dissociation of adsorbed CNH2 into adsorbed CNH and H on the Al/Rh-terminated RhAl(110) surface / harmonic transition-state theory on RPBE//rev-vdW-DF2 (remark: a much lower path may exist) / log10 of the forward rate constant in s⁻¹ (200 °C): 0.0 / log10 of the forward rate constant in s⁻¹ (300 °C): 2.3 / log10 of the forward rate constant in s⁻¹ (400 °C): 3.9 / log10 of the backward rate constant in s⁻¹ (300 °C, per site at unit coverages): -2.1
CHNH* dissociation into HCN* and H* on the Si-terminated C49-TiSi2(021) surface (a < c < b) / harmonic transition-state theory on optB88-vdW//rev-vdW-DF2 (remark: the same calculation in rev-vdW-DF2 missed its lab check on barriers) / log10 of the forward rate constant in s⁻¹ (200 °C): 5.4 / log10 of the forward rate constant in s⁻¹ (300 °C): 6.7 / log10 of the forward rate constant in s⁻¹ (400 °C): 7.6 / log10 of the backward rate constant in s⁻¹ (300 °C, per site at unit coverages): 4.0
*CHNH2 → *CHNH + *H on Al3Ta(110) (Al-terminated) / harmonic transition-state theory on r²SCAN+rVV10//rev-vdW-DF2 (remark: the same calculation in rev-vdW-DF2 missed its lab check on barriers) / log10 of the forward rate constant in s⁻¹ (200 °C): -1.5 / log10 of the forward rate constant in s⁻¹ (300 °C): 1.1 / log10 of the forward rate constant in s⁻¹ (400 °C): 2.9 / log10 of the backward rate constant in s⁻¹ (300 °C, per site at unit coverages): 1.6
the reaction Si2H6* → SiH3SiH2* + H* on Si-terminated tetragonal MoSi2(112) / harmonic transition-state theory on rev-vdW-DF2 (remark: this method missed its lab check on barriers) / log10 of the forward rate constant in s⁻¹ (200 °C): 8.3 / log10 of the forward rate constant in s⁻¹ (300 °C): 8.9 / log10 of the forward rate constant in s⁻¹ (400 °C): 9.4 / log10 of the backward rate constant in s⁻¹ (300 °C, per site at unit coverages): -0.4 / log10 of the reaction probability per collision from the gas (300 °C): -3.1
*Ir(CH2CHCH2)2 + *O → *Ir(CH2CHCH2) + *CH2CH(CH2)O on Ir(211) / harmonic transition-state theory on r²SCAN+rVV10//rev-vdW-DF2 (remark: the same calculation in rev-vdW-DF2 missed its lab check on barriers; only an estimate, as no saddle converged) / log10 of the forward rate constant in s⁻¹ (200 °C, per site at unit coverages): -16.1 / log10 of the forward rate constant in s⁻¹ (300 °C, per site at unit coverages): -10.9 / log10 of the forward rate constant in s⁻¹ (400 °C, per site at unit coverages): -7.2 / log10 of the backward rate constant in s⁻¹ (300 °C, per site at unit coverages): -2.3
formation of 2 carbon adatoms from surface-bound C2 on the copper (111) face / harmonic transition-state theory on optB88-vdW//rev-vdW-DF2 (remark: the same calculation in rev-vdW-DF2 missed its lab check on barriers; only an estimate, as no saddle converged) / log10 of the forward rate constant in s⁻¹ (200 °C): -20.9 / log10 of the forward rate constant in s⁻¹ (300 °C): -15.0 / log10 of the forward rate constant in s⁻¹ (400 °C): -10.8
the reaction CCN* → C2* + N* on Al/Co-terminated CoAl(110) / harmonic transition-state theory on r²SCAN+rVV10//rev-vdW-DF2 (remark: the same calculation in rev-vdW-DF2 missed its lab check on barriers; the slab's lower magnetic state isn't used) / log10 of the forward rate constant in s⁻¹ (200 °C): -3.3 / log10 of the forward rate constant in s⁻¹ (300 °C): -0.7 / log10 of the forward rate constant in s⁻¹ (400 °C): 1.2
reaction Al(C2H5)(EtCp)* → Al(EtCp)* + C2H5* on Al/Ir-terminated IrAl(110) / harmonic transition-state theory on r²SCAN+rVV10//rev-vdW-DF2 (remark: the same calculation in rev-vdW-DF2 missed its lab check on barriers; a much lower path may exist; no saddle was found on the path) / log10 of the forward rate constant in s⁻¹ (200 °C): 1.1 / log10 of the forward rate constant in s⁻¹ (300 °C): 3.5 / log10 of the forward rate constant in s⁻¹ (400 °C): 5.2 / log10 of the backward rate constant in s⁻¹ (300 °C, per site at unit coverages): 5.0
the reaction SiClCH3* → SiCH3* + Cl* on Ni(111) / harmonic transition-state theory on rev-vdW-DF2 (remark: this method missed its lab check on barriers) / log10 of the forward rate constant in s⁻¹ (200 °C): 11.5 / log10 of the forward rate constant in s⁻¹ (300 °C): 11.7 / log10 of the forward rate constant in s⁻¹ (400 °C): 11.8 / log10 of the backward rate constant in s⁻¹ (300 °C, per site at unit coverages): 7.5
decomposition of adsorbed SiHN(C(CH3)(NCH3))(CH3) to adsorbed N,N'-dimethylacetamidinate and adsorbed SiH over Si-terminated CoSi2(111), Me-amd: N,N'-dimethylacetamidinate / harmonic transition-state theory on r²SCAN+rVV10//rev-vdW-DF2 (remark: the same calculation in rev-vdW-DF2 missed its lab check on barriers) / log10 of the forward rate constant in s⁻¹ (200 °C): 1.6 / log10 of the forward rate constant in s⁻¹ (300 °C): 3.6 / log10 of the forward rate constant in s⁻¹ (400 °C): 5.0 / log10 of the backward rate constant in s⁻¹ (300 °C, per site at unit coverages): 1.4
reaction Ni(iPr-dad)2* → Ni(CH3CH(CH3)NCHCNCH(CH3)CH3)(iPr-dad)* + H* on Si-terminated NiSi2(111), iPr-dad: 1,4-diisopropyl-1,4-diazabutadiene / harmonic transition-state theory on RPBE//rev-vdW-DF2 (remark: the reactant is unbound in this method, so this means little) / log10 of the forward rate constant in s⁻¹ (200 °C): 1.2 / log10 of the forward rate constant in s⁻¹ (300 °C): 3.2 / log10 of the forward rate constant in s⁻¹ (400 °C): 4.7
*CH3C(CH3)N + *O → *CH3C(CH2)N + *OH on Mo(110) / harmonic transition-state theory on RPBE//rev-vdW-DF2 / log10 of the forward rate constant in s⁻¹ (200 °C, per site at unit coverages): -1.4 / log10 of the forward rate constant in s⁻¹ (300 °C, per site at unit coverages): 1.0 / log10 of the forward rate constant in s⁻¹ (400 °C, per site at unit coverages): 2.8 / log10 of the backward rate constant in s⁻¹ (300 °C, per site at unit coverages): 6.8
*SiHCl2 → *SiCl2 + *H on NbSi2(10-12) (Si-terminated) / harmonic transition-state theory on optB88-vdW//rev-vdW-DF2 (remark: the same calculation in rev-vdW-DF2 missed its lab check on barriers) / log10 of the forward rate constant in s⁻¹ (200 °C): 9.7 / log10 of the forward rate constant in s⁻¹ (300 °C): 10.4 / log10 of the forward rate constant in s⁻¹ (400 °C): 10.9 / log10 of the backward rate constant in s⁻¹ (300 °C, per site at unit coverages): 8.2
reaction Zr(N(CH3)2)(Cp)* → Zr(Cp)* + N(CH3)2* on Si-terminated ZrSi2(021) (axes c < a < b) / harmonic transition-state theory on RPBE//rev-vdW-DF2 / log10 of the forward rate constant in s⁻¹ (200 °C): 13.0 / log10 of the forward rate constant in s⁻¹ (300 °C): 13.1 / log10 of the forward rate constant in s⁻¹ (400 °C): 13.1 / log10 of the backward rate constant in s⁻¹ (300 °C, per site at unit coverages): 5.0
reaction cyclo[CH(SiH3)CHCHCHCH]* → (Cp)* + SiH3* on Sc/Si-terminated ScSi(010) (axes c < a < b) / harmonic transition-state theory on RPBE//rev-vdW-DF2 (remark: the program warned about an electronic state) / log10 of the forward rate constant in s⁻¹ (200 °C): 9.4 / log10 of the forward rate constant in s⁻¹ (300 °C): 10.1 / log10 of the forward rate constant in s⁻¹ (400 °C): 10.6
*HCHO → *HCO + *H on RuAl(100) (Al-terminated) / harmonic transition-state theory on optB88-vdW//rev-vdW-DF2 (remark: the same calculation in rev-vdW-DF2 missed its lab check on barriers) / log10 of the forward rate constant in s⁻¹ (200 °C): 5.1 / log10 of the forward rate constant in s⁻¹ (300 °C): 6.4 / log10 of the forward rate constant in s⁻¹ (400 °C): 7.4 / log10 of the backward rate constant in s⁻¹ (300 °C, per site at unit coverages): 10.2 / log10 of the reaction probability per collision from the gas (300 °C): 0.0
the reaction SiI2CH2CHCH2* → SiICH2CHCH2* + I* on Ni/Si-terminated NiSi(111) / harmonic transition-state theory on rev-vdW-DF2 (remark: this method missed its lab check on barriers) / log10 of the forward rate constant in s⁻¹ (200 °C): 11.8 / log10 of the forward rate constant in s⁻¹ (300 °C): 12.0 / log10 of the forward rate constant in s⁻¹ (400 °C): 12.1
reaction cyclo[CH2CHCHCHCHCH]* → C6H6* + H* on Si-terminated Mo3Si(110) / harmonic transition-state theory on rev-vdW-DF2 (remark: this method missed its lab check on barriers) / log10 of the forward rate constant in s⁻¹ (200 °C): 3.5 / log10 of the forward rate constant in s⁻¹ (300 °C): 5.5 / log10 of the forward rate constant in s⁻¹ (400 °C): 6.9 / log10 of the backward rate constant in s⁻¹ (300 °C, per site at unit coverages): 6.2
CF2CCHC(CF2)O* → CFCCHC(CF2)O* + F* on the Al-terminated θ-CuAl2(001) surface / harmonic transition-state theory on optB88-vdW//rev-vdW-DF2 (remark: the same calculation in rev-vdW-DF2 missed its lab check on barriers) / log10 of the forward rate constant in s⁻¹ (200 °C): 11.2 / log10 of the forward rate constant in s⁻¹ (300 °C): 11.4 / log10 of the forward rate constant in s⁻¹ (400 °C): 11.6 / log10 of the backward rate constant in s⁻¹ (300 °C, per site at unit coverages): -7.0
TiI* → Ti* + I* step on the mixed Si–Ti-terminated Ti5Si3(0001) slab / harmonic transition-state theory on RPBE//rev-vdW-DF2 (remark: its magnetic state may differ from rev-vdW-DF2's; the saddle has no imaginary mode on a rigid slab) / log10 of the forward rate constant in s⁻¹ (200 °C): 10.5 / log10 of the forward rate constant in s⁻¹ (300 °C): 10.8 / log10 of the forward rate constant in s⁻¹ (400 °C): 11.0
the reaction CH3CH* → CH3* + CH* on N-terminated ε-TaN(10-11) / harmonic transition-state theory on optB88-vdW//rev-vdW-DF2 (remark: the same calculation in rev-vdW-DF2 missed its lab check on barriers) / log10 of the forward rate constant in s⁻¹ (200 °C): 7.4 / log10 of the forward rate constant in s⁻¹ (300 °C): 8.4 / log10 of the forward rate constant in s⁻¹ (400 °C): 9.1 / log10 of the backward rate constant in s⁻¹ (300 °C, per site at unit coverages): 0.7
NiCl2* + Al* → AlCl* + NiCl* on the Al/Ni-terminated NiAl(110) surface / harmonic transition-state theory on RPBE//rev-vdW-DF2 (remark: a lower minimum lies just before the saddle) / log10 of the forward rate constant in s⁻¹ (200 °C, per site at unit coverages): 11.1 / log10 of the forward rate constant in s⁻¹ (300 °C, per site at unit coverages): 11.4 / log10 of the forward rate constant in s⁻¹ (400 °C, per site at unit coverages): 11.5
elementary step SiBrCl* → SiBr* + Cl* on the Si-terminated (210) surface of TiSi (cell with b < c < a) / harmonic transition-state theory on RPBE//rev-vdW-DF2 / log10 of the forward rate constant in s⁻¹ (200 °C): 10.9 / log10 of the forward rate constant in s⁻¹ (300 °C): 11.3 / log10 of the forward rate constant in s⁻¹ (400 °C): 11.5 / log10 of the backward rate constant in s⁻¹ (300 °C, per site at unit coverages): 10.4
reaction Rh(acac)(CO)2* + H* → Rh(CO)2* + Hacac* on Rh(111) precovered with 5.1 H per nm², 1.57 nm² cell, Hacac: acetylacetone (enol), acac: acetylacetonate / harmonic transition-state theory on optB88-vdW//rev-vdW-DF2 (remark: the same calculation in rev-vdW-DF2 missed its lab check on clean surfaces' barriers; the barrier may be too low, as DFT didn't follow the whole path; DFT didn't follow the whole path; may be too fast, as any rise to the separated fragments isn't counted) / log10 of the forward rate constant in s⁻¹ (200 °C, per site at unit coverages): -2.4 / log10 of the forward rate constant in s⁻¹ (300 °C, per site at unit coverages): 0.3 / log10 of the forward rate constant in s⁻¹ (400 °C, per site at unit coverages): 2.2